DFT results

At the rev-vdW-DF2 level, C6H6_ad + O_ad → cyclo[CCHCHCHCHCH]_ad + OH_ad on Rh(100) (remark: this method missed its lab check) shows an activation barrier from the separately adsorbed reactants of 1.27 eV.
According to r2SCAN+rVV10//rev-vdW-DF2, the surface reaction CH2CH2CO(ads) + O(ads) → CHCH2CO(ads) + OH(ads) on Ir(100) (remark: the same calculation in rev-vdW-DF2 missed its lab check) has an activation barrier from the separately adsorbed reactants of 0.94 eV.
According to rev-vdW-DF2, the reaction MoCp2Cl2* + B* → MoCp2Cl* + BCl* on Mo(110) precovered with 24.0 B per nm² (1.75 nm² cell) (remark: this method missed its lab check on clean surfaces' barriers; the search may have missed a lower arrangement of the layer; the path may rise further; only an estimate, as no saddle converged) has an activation barrier from the separately adsorbed reactants of 1.14 eV.
At the r2SCAN+rVV10//rev-vdW-DF2 level, MoO2Br2_ads + H_ads → MoO2Br_ads + HBr_ads on mixed Mo/Si-terminated tetragonal MoSi2(110) (remark: the same calculation in rev-vdW-DF2 missed its lab check; the saddle is mainly another motion than the bond's breaking) shows an activation barrier from the separately adsorbed reactants of 1.60 eV.
According to rev-vdW-DF2, the surface step H2* + I* → HI* + H* over Hf/N-terminated HfN(100) (remark: this method missed its lab check; freeing the products takes more than this barrier; the path's real top is probably higher; only an estimate, as no saddle converged; a reactant or product has no intact minimum) has an activation barrier from the separately adsorbed reactants of 1.96 eV.
At the r2SCAN+rVV10//rev-vdW-DF2 level, the reaction Ru(cymene)(tmm)* + O* → Ru(CH2C(CH)CH2)(cymene)* + OH* on Ru(0001) precovered with 5.0 O per nm² (1.59 nm² cell, cymene: p-cymene, tmm: trimethylenemethane) (remark: the same calculation in rev-vdW-DF2 missed its lab check on clean surfaces' barriers) shows an activation barrier from the separately adsorbed reactants of 0.94 eV.
At the optB88-vdW//rev-vdW-DF2 level, the reaction Al(CH3CH(CH2)CH3)3I* + ZrI3* → Al(CH3CH(CH2)CH3)2I* + Zr(CH3CH(CH2)CH3)I3* on Al-terminated D023-ZrAl3(110) (remark: the same calculation in rev-vdW-DF2 missed its lab check; an adsorbate has partly split) shows an activation barrier from the separately adsorbed reactants of 1.18 eV.